Simulation summary

[N12-SX] Ca2Pb4TeSe3S2 in Pmm2 (remark: doubtful: it includes the strain energy of another functional's geometry): ΔH_mix relative to Ca2Pb4Te3Se3 (Pmmm) and Ca2Pb4Se3S3 (Pmmm) = -1.489 meV atom⁻¹